| Formula | Symmetry | Case | Theory | Remark | Result |
|---|---|---|---|---|---|
| (001) tetragonal La$_{5}$SiTe$_{4}$ surface | I4/m, No. 87 | 12.7 Å film | DFT-r2SCAN | - | density of states within about 0.2 eV of the Fermi level 0.518 states/eV per atom |
| trigonal Ti$_{3}$MoAl$_{2}$ intermetallic | P$\bar{3}$m1, No. 164 | - | MS0 | doubtful: it includes the strain energy of another functional's geometry | formation energy -0.40 eV/atom |
| trigonal indium gallium selenide InGaSe$_{2}$ | P3m1, No. 156 | nanosheet, 3 layers | HSE06@PBE | - | calculated smallest direct gap 1.545 eV |
| orthorhombic VOCl | Pmmn, No. 59 | - | r2SCAN+rVV10 | - | net magnetic moment 0.67 μB/atom |
| trigonal Ti$_{2}$Ru$_{2}$NiAl intermetallic | P3m1, No. 156 | - | HSE03 | - | density of states within about 0.4 eV of the Fermi level 0.674 states/eV per atom |
| Ag2InNiF8 | P2/m | - | HSE12 | - | largest spin moment on one atom 1.707 μB |
| rhombohedral platinum telluride PtTe | R$\bar{3}$m, No. 166 | Ge-on-Te substitution, 1 in 14 | r2SCAN+D3(BJ) | - | density of states within about 0.4 eV of the Fermi level 0.424 states/eV per atom |
| (100) tetragonal Zn$_{5}$S$_{2}$Te$_{3}$ surface | I$\bar{4}$m2, No. 119 | 6.2 Å film | DFT-PBEsol | doubtful: the cells may differ in a second way, such as a distortion that only some of them made, so their differences needn't come from the stated change | electron affinity 3.77 eV |
| Fe$_{2}$Co$_{2}$Pd intermetallic | - | thin (101)-oriented layer, about 11 Å thick (on the ordered crystal's own axes) | DFT-PBEsol | - | work function 4.44 eV |
| (010) monoclinic MgZn$_{2}$Se$_{2}$Te surface | Cm, No. 8 | 8.3 Å film | DFT (LDA) | - | electron affinity 3.95 eV |
| rhombohedral Ru$_{2}$PtAg intermetallic | R3m, No. 160 | - | PET-OMAD-S (machine-learned potential) | - | elastic constant C44 54.88 GPa; Poisson's ratio (Hill average) 0.321; longitudinal speed of sound in a polycrystal 4.885 km/s; transverse speed of sound in a polycrystal 2.509 km/s; elastic Debye temperature 342.6 K |
| GeSi6 | R-3m | - | DFT-HSE06 | - | calculated widest gap near the Fermi level 1.127 eV; calculated gap between filled and empty levels 1.127 eV |